Simulation summary

the gas-phase ligand exchange VOCl3 + BH3 → VH(O)Cl2 + BH2Cl by PW6B95-D3(BJ)//ωB97X-D3(BJ) (remark: not checked against measurements) => transition-state enthalpy at 298 K (relative to the separated reactants, singlet path, step 1 of 2) -20.0 kJ/mol
addition WOCl4(g) + BCl3(g) → W(BCl2O)Cl5(g) by r2SCAN-D4//ωB97X-D3(BJ) (remark: not checked against measurements) => transition-state enthalpy at 298 K (relative to the separated reactants, singlet path, step 2 of 2) -6.1 kJ/mol
bimolecular oxidative-addition reaction between RhCl(CO)(g) and HI(g) producing RhHClI(CO)(g) by r2SCAN-D4//ωB97X-D3(BJ) (remark: the same calculation in ωB97M-V missed its lab check on activation energies; part of the path wasn't followed, so the barrier may be higher) => transition-state enthalpy at 298 K (relative to the separated reactants, triplet path) -40.9 kJ/mol
the gas-phase ligand exchange Ir(acac)(CO)2 + AlI3 → IrI(CO)2 + Al(acac)I2, acac: acetylacetonate by r2SCAN-D4//ωB97X-D3(BJ) (remark: not checked against measurements; one step's saddle wasn't found in DFT) => transition-state enthalpy at 298 K (relative to the separated reactants, singlet path, step 1 of 2) -74.2 kJ/mol
the gas-phase oxidative addition Ru(Me-amd)2(CO) + HCl → RuH(Me-amd)2Cl(CO), Me-amd: N,N'-dimethylacetamidinate by PW6B95-D3(BJ)//ωB97X-D3(BJ) (remark: the same calculation in ωB97M-V missed its lab check on activation energies; part of the path wasn't followed, so the barrier may be higher; one step's saddle wasn't found in DFT) => transition-state enthalpy at 298 K (relative to the separated reactants, singlet path, step 1 of 2) -15.8 kJ/mol
bimolecular oxidative-addition reaction between Co(CO)2(NO)(g) and Si2H6(g) producing Co(SiH3)2(CO)2(NO)(g) by PW6B95-D3(BJ)//ωB97X-D3(BJ) (remark: the same calculation in ωB97M-V missed its lab check on activation energies; spin-contaminated) => transition-state enthalpy at 298 K (relative to the separated reactants, singlet path, step 1 of 2) -9.5 kJ/mol
gas-phase reaction Hf(CH3O)(MeCp)2(CH3) + Si(NH2)4 → Hf(MeCp)2(CH3)(NH2) + Si(NH2)3(OCH3), second reactant: a molecular model of an amino group; surface modeled: silicon nitride by r2SCAN-D4//ωB97X-D3(BJ) (remark: not checked against measurements) => transition-state enthalpy at 298 K (relative to the separated reactants, singlet path, step 2 of 2) 44.3 kJ/mol
gas-phase ligand exchange Rh(acac)3 + BH3 → RhH(acac)2 + BH2OC(CH3)(CHC(CH3)(O)), acac: acetylacetonate by ωB97M-V//ωB97X-D3(BJ) (remark: not checked against measurements) => transition-state enthalpy at 298 K (relative to the separated reactants, singlet path, step 2 of 2) -32.9 kJ/mol
gas-phase reaction Hf(MeCp)2(CH3)2 + HOSiH2OSiH2OH → Hf(OSiH2OSiH2OH)(MeCp)(CH3)2 + MeCpH, path: direct proton transfer from the second OH; second reactant: a molecular model of a pair of neighbouring silanols; surface modeled: silica; MeCpH: 1-methylcyclopentadiene by ωB97M-V//ωB97X-D3(BJ) (remark: not checked against measurements; part of the path wasn't followed, so the barrier may be higher) => transition-state enthalpy at 298 K (relative to the separated reactants, singlet path, step 1 of 2) 71.4 kJ/mol
the gas-phase oxidative addition NiCl2 + Si2H6 → Ni(SiH3)2Cl2 by PBE0-D3(BJ)//ωB97X-D3(BJ) (remark: the same calculation in ωB97M-V missed its lab check on activation energies; spin-contaminated; part of the path wasn't followed, so the barrier may be higher) => transition-state enthalpy at 298 K (relative to the separated reactants, singlet path) 11.1 kJ/mol
the gas-phase oxidative addition RhCp + Si2H6 → Rh(SiH3)2Cp by r2SCAN-D4//ωB97X-D3(BJ) (remark: the same calculation in ωB97M-V missed its lab check on activation energies) => transition-state enthalpy at 298 K (relative to the separated reactants, triplet path, step 2 of 2) -177.1 kJ/mol
the gas-phase silylation Rh(acac)(cod) + Si2H6 → Rh(SiH3)(cod) + SiH3OC(CH3)(CHC(CH3)(O)), acac: acetylacetonate, cod: 1,5-cyclooctadiene by r2SCAN-D4//ωB97X-D3(BJ) (remark: not checked against measurements; a far lower saddle may exist) => transition-state enthalpy at 298 K (relative to the separated reactants, singlet path, step 1 of 2) 42.2 kJ/mol
bimolecular oxidative-addition reaction between Pt(CH3)2(g) and N2H4(g) producing Pt(CH3)2(NH2)2(g) by r2SCAN-D4//ωB97X-D3(BJ) (remark: the same calculation in ωB97M-V missed its lab check on activation energies; spin-contaminated) => transition-state enthalpy at 298 K (relative to the separated reactants, singlet path, step 2 of 2) 9.9 kJ/mol
the gas-phase silylation Rh(C2H4)2(acac) + Si2H6 → Rh(C2H4)2(SiH3) + SiH3OC(CH3)(CHC(CH3)(O)), acac: acetylacetonate by r2SCAN-D4//ωB97X-D3(BJ) (remark: not checked against measurements; a far lower saddle may exist) => transition-state enthalpy at 298 K (relative to the separated reactants, singlet path, step 2 of 2) 39.4 kJ/mol
gas-phase reaction RuCp2 + SiH(OSiH3)3 → RuHCp + Si(OSiH3)3(cyclo[CHCHCHCHCH]), second reactant: a molecular model of a hydride; surface modeled: silica by r2SCAN-D4//ωB97X-D3(BJ) (remark: not checked against measurements) => transition-state enthalpy at 298 K (relative to the separated reactants, singlet path, step 1 of 2) 126.3 kJ/mol
the gas-phase ligand exchange Cu(iPr-amd) + AlH(CH3)2 → CuH + Al(iPr-amd)(CH3)2, iPr-amd: N,N'-diisopropylacetamidinate by PBE0-D3(BJ)//ωB97X-D3(BJ) (remark: not checked against measurements) => transition-state enthalpy at 298 K (relative to the separated reactants, singlet path, step 2 of 2) -232.5 kJ/mol